{"formula": "Pca21 ZrO2(100) on P43212 SiO2(001)", "xc": "r2SCAN+rVV10", "separation work [J m-2]": 2.45, "interface dipole Δ [eV]": -0.80}